DFT results

When orthorhombic RbWSbO$_6$ in Ima2 (temperature: 300) is calculated with Boltzmann equation in r2SCAN, the r2SCAN direction-averaged lattice thermal conductivity κ$_L$ at 300 K is 1.98 W/m-K, the lattice thermal conductivity along the least conductive direction at 300 K (BTE, r2SCAN) is 1.71 W/m-K, the lattice thermal conductivity anisotropy ratio κ$_{max}$/κ$_{min}$ at 300 K (BTE, r2SCAN) is 1.40, the mean relative phonon linewidth at 300 K (BTE, r2SCAN) is 2.90 % and the fractional contribution of intermode tunnelling to κ$_{ph}$ at T = 300 K from the phonon Boltzmann equation in r2SCAN is 20.00 %. When orthorhombic magnesium platinum oxide MgPt$_3$O$_6$ in Cmmm (temperature: 300) is calculated with Boltzmann equation in r2SCAN, the r2SCAN direction-averaged lattice thermal conductivity κ$_L$ at 300 K is 30.0 W/m-K, the lattice thermal conductivity along the least conductive direction at 300 K (BTE, r2SCAN) is 22.00 W/m-K, the lattice thermal conductivity anisotropy ratio κ$_{max}$/κ$_{min}$ at 300 K (BTE, r2SCAN) is 1.70, the mean relative phonon linewidth at 300 K (BTE, r2SCAN) is 1.00 % and the fractional contribution of intermode tunnelling to κ$_{ph}$ at T = 300 K from the phonon Boltzmann equation in r2SCAN is 1.00 %. When trigonal GdZr$_2$Ni$_2$RuSb$_3$ in P3m1 (temperature: 300) is calculated with Boltzmann equation in r2SCAN (remark: without scattering by spins), the r2SCAN direction-averaged lattice thermal conductivity κ$_L$ at 300 K is 6.8 W/m-K, the lattice thermal conductivity along the least conductive direction at 300 K (BTE, r2SCAN) is 6.03 W/m-K and the lattice thermal conductivity anisotropy ratio κ$_{max}$/κ$_{min}$ at 300 K (BTE, r2SCAN) is 1.18. When BaLa3LuSi3O13 in P63 (temperature: 300) is calculated with Boltzmann equation in r2SCAN, the r2SCAN direction-averaged lattice thermal conductivity κ$_L$ at 300 K is 2.27 W/m-K, the lattice thermal conductivity along the least conductive direction at 300 K (BTE, r2SCAN) is 2.19 W/m-K, the lattice thermal conductivity anisotropy ratio κ$_{max}$/κ$_{min}$ at 300 K (BTE, r2SCAN) is 1.12, the mode-averaged phonon linewidth normalized by frequency at 300 K with the r2SCAN meta-GGA is 2.3 % and the fractional contribution of intermode tunnelling to κ$_{ph}$ at T = 300 K from the phonon Boltzmann equation in r2SCAN is 19.42 %. When CsTa3O8 in R-3c (temperature: 300) is calculated with Boltzmann equation in r2SCAN, the r2SCAN direction-averaged lattice thermal conductivity κ$_L$ at 300 K is 2.33 W/m-K, the lattice thermal conductivity along the least conductive direction at 300 K (BTE, r2SCAN) is 1.77 W/m-K, the lattice thermal conductivity anisotropy ratio κ$_{max}$/κ$_{min}$ at 300 K (BTE, r2SCAN) is 1.96, the mean relative phonon linewidth at 300 K (BTE, r2SCAN) is 1.20 % and the fractional contribution of intermode tunnelling to κ$_{ph}$ at T = 300 K from the phonon Boltzmann equation in r2SCAN is 7.44 %. We ran Boltzmann equation in r2SCAN on tetragonal GaGe$_6$As in I$\bar{4}$2m (temperature: 300) and found that its r2SCAN direction-averaged lattice thermal conductivity κ$_L$ at 300 K is 35.2 W/m-K, its lattice thermal conductivity along the least conductive direction at 300 K (BTE, r2SCAN) is 33.31 W/m-K, its lattice thermal conductivity anisotropy ratio κ$_{max}$/κ$_{min}$ at 300 K (BTE, r2SCAN) is 1.09, its mean relative phonon linewidth at 300 K (BTE, r2SCAN) is 0.48 % and its fractional contribution of intermode tunnelling to κ$_{ph}$ at T = 300 K from the phonon Boltzmann equation in r2SCAN is 0.97 %. We ran Boltzmann equation in r2SCAN on tetragonal BeGa$_2$GeN$_4$ in P$\bar{4}$2m (temperature: 300) and found that its r2SCAN direction-averaged lattice thermal conductivity κ$_L$ at 300 K is 81.9 W/m-K, its lattice thermal conductivity along the least conductive direction at 300 K (BTE, r2SCAN) is 79.55 W/m-K, its lattice thermal conductivity anisotropy ratio κ$_{max}$/κ$_{min}$ at 300 K (BTE, r2SCAN) is 1.09, its mean relative phonon linewidth at 300 K (BTE, r2SCAN) is 0.29 % and its fractional contribution of intermode tunnelling to κ$_{ph}$ at T = 300 K from the phonon Boltzmann equation in r2SCAN is 0.12 %. We ran Boltzmann equation in r2SCAN on BaIr2P2 in P3221 (temperature: 300) and found that its r2SCAN direction-averaged lattice thermal conductivity κ$_L$ at 300 K is 6.6 W/m-K, its lattice thermal conductivity along the least conductive direction at 300 K (BTE, r2SCAN) is 5.69 W/m-K, its lattice thermal conductivity anisotropy ratio κ$_{max}$/κ$_{min}$ at 300 K (BTE, r2SCAN) is 1.48, its mean relative phonon linewidth at 300 K (BTE, r2SCAN) is 0.77 % and its fractional contribution of intermode tunnelling to κ$_{ph}$ at T = 300 K from the phonon Boltzmann equation in r2SCAN is 1.65 %. When rhombohedral Tm$_3$O$_4$F in R$\bar{3}$m (temperature: 300) is calculated with Boltzmann equation in r2SCAN, the r2SCAN direction-averaged lattice thermal conductivity κ$_L$ at 300 K is 3.28 W/m-K, the mode-averaged phonon linewidth normalized by frequency at 300 K with the r2SCAN meta-GGA is 3.7 % and the fractional contribution of intermode tunnelling to κ$_{ph}$ at T = 300 K from the phonon Boltzmann equation in r2SCAN is 30.91 %. When hexagonal magnesium nitride (Mg$_3$N$_2$) in P6$_3$/mmc (temperature: 300) is calculated with Boltzmann equation in r2SCAN, the r2SCAN direction-averaged lattice thermal conductivity κ$_L$ at 300 K is 11.7 W/m-K, the lattice thermal conductivity along the least conductive direction at 300 K (BTE, r2SCAN) is 10.09 W/m-K, the lattice thermal conductivity anisotropy ratio κ$_{max}$/κ$_{min}$ at 300 K (BTE, r2SCAN) is 1.49, the mean relative phonon linewidth at 300 K (BTE, r2SCAN) is 2.45 % and the fractional contribution of intermode tunnelling to κ$_{ph}$ at T = 300 K from the phonon Boltzmann equation in r2SCAN is 4.09 %. When ScTa3S6 in R32 (temperature: 300) is calculated with Boltzmann equation in r2SCAN, the r2SCAN direction-averaged lattice thermal conductivity κ$_L$ at 300 K is 26.5 W/m-K, the lattice thermal conductivity along the least conductive direction at 300 K (BTE, r2SCAN) is 11.52 W/m-K, the lattice thermal conductivity anisotropy ratio κ$_{max}$/κ$_{min}$ at 300 K (BTE, r2SCAN) is 2.94, the mean relative phonon linewidth at 300 K (BTE, r2SCAN) is 0.40 % and the fractional contribution of intermode tunnelling to κ$_{ph}$ at T = 300 K from the phonon Boltzmann equation in r2SCAN is 0.35 %. We ran Boltzmann equation in r2SCAN on tetragonal YOF in P4/nmm (temperature: 300) and found that its r2SCAN direction-averaged lattice thermal conductivity κ$_L$ at 300 K is 5.6 W/m-K, its lattice thermal conductivity along the least conductive direction at 300 K (BTE, r2SCAN) is 3.58 W/m-K, its lattice thermal conductivity anisotropy ratio κ$_{max}$/κ$_{min}$ at 300 K (BTE, r2SCAN) is 1.85, its mean relative phonon linewidth at 300 K (BTE, r2SCAN) is 5.10 % and its fractional contribution of intermode tunnelling to κ$_{ph}$ at T = 300 K from the phonon Boltzmann equation in r2SCAN is 9.00 %. When CuAu-ordered copper aluminum disulfide (temperature: 300) is calculated with Boltzmann equation in r2SCAN, the r2SCAN direction-averaged lattice thermal conductivity κ$_L$ at 300 K is 10.9 W/m-K, the lattice thermal conductivity along the least conductive direction at 300 K (BTE, r2SCAN) is 8.49 W/m-K, the lattice thermal conductivity anisotropy ratio κ$_{max}$/κ$_{min}$ at 300 K (BTE, r2SCAN) is 1.43, the mean relative phonon linewidth at 300 K (BTE, r2SCAN) is 2.65 % and the fractional contribution of intermode tunnelling to κ$_{ph}$ at T = 300 K from the phonon Boltzmann equation in r2SCAN is 0.88 %. When orthorhombic ordered Ge$_{0.5}$Si$_{0.5}$O$_2$ in Cmmm (temperature: 300) is calculated with Boltzmann equation in r2SCAN, the r2SCAN direction-averaged lattice thermal conductivity κ$_L$ at 300 K is 52.6 W/m-K, the lattice thermal conductivity along the least conductive direction at 300 K (BTE, r2SCAN) is 40.88 W/m-K, the lattice thermal conductivity anisotropy ratio κ$_{max}$/κ$_{min}$ at 300 K (BTE, r2SCAN) is 1.68, the mean relative phonon linewidth at 300 K (BTE, r2SCAN) is 0.70 % and the fractional contribution of intermode tunnelling to κ$_{ph}$ at T = 300 K from the phonon Boltzmann equation in r2SCAN is 0.70 %. When rhombohedral GaGe$_2$Si$_4$As in R3m (temperature: 300) is calculated with Boltzmann equation in r2SCAN, the r2SCAN direction-averaged lattice thermal conductivity κ$_L$ at 300 K is 51.4 W/m-K, the lattice thermal conductivity along the least conductive direction at 300 K (BTE, r2SCAN) is 42.80 W/m-K, the lattice thermal conductivity anisotropy ratio κ$_{max}$/κ$_{min}$ at 300 K (BTE, r2SCAN) is 1.30, the mean relative phonon linewidth at 300 K (BTE, r2SCAN) is 0.34 % and the fractional contribution of intermode tunnelling to κ$_{ph}$ at T = 300 K from the phonon Boltzmann equation in r2SCAN is 0.56 %. We ran Boltzmann equation in r2SCAN on orthorhombic Zn$_3$Si$_2$O$_7$ in C222$_1$ (temperature: 300) and found that its r2SCAN direction-averaged lattice thermal conductivity κ$_L$ at 300 K is 10.5 W/m-K, its lattice thermal conductivity along the least conductive direction at 300 K (BTE, r2SCAN) is 8.74 W/m-K, its lattice thermal conductivity anisotropy ratio κ$_{max}$/κ$_{min}$ at 300 K (BTE, r2SCAN) is 1.34, its mean relative phonon linewidth at 300 K (BTE, r2SCAN) is 1.34 % and its fractional contribution of intermode tunnelling to κ$_{ph}$ at T = 300 K from the phonon Boltzmann equation in r2SCAN is 2.35 %.